First-principles data

With rev-vdW-DF2, we obtain for surface-bound SiHF3 on IrSi (011) in the b < a < c axis setting, Si-terminated an adsorbate F–Si bond length of 1.59 Å and an adsorbate Si–H bond length of 1.47 Å.
With rev-vdW-DF2, we obtain for SiHF3 on Rh(111) (remark: some starts fell apart, so it may be short-lived) an adsorbate F–Si bond length of 1.59 Å and an adsorbate Si–H bond length of 1.47 Å.
Calculations on SiF4 on Si-terminated MnP-type RhSi(011), axes b < a < c with rev-vdW-DF2 yield an adsorbate F–Si bond length of 1.57 Å.
Calculations on surface-bound SiCl2F2 on PtSi (011) in the b < a < c axis setting, Si-terminated with rev-vdW-DF2 yield an adsorbate F–Si bond length of 1.58 Å and an adsorbate Si–Cl bond length of 2.02 Å.